Compound & Case & Method & Remark & Zero-point energy correction to the TS energy with respect to the isolated reactants [eV] \\
\hline
a-Si3N4 with 4.3 NH2/nm² and 4.3 NH/nm² & etch step (*N)SiF3 + HCl(g) → *NH + SiClF3(g) (HCl breaking the last Si-N back bond; once the site has reacted with 2 HF), at the silicon atom originally bound to fluorine at 1.57, 1.58 and 1.59 Å and to nitrogen at 1.68 Å, with the 1.68 Å bond being cleaved, 1.16 nm² slab model & r²SCAN+rVV10 & one patch of a glass that a learned potential made; one site of one small amorphous model; the reference surface relaxed to a lower form; the surface is metastable, as it has a lower form & -0.02 \\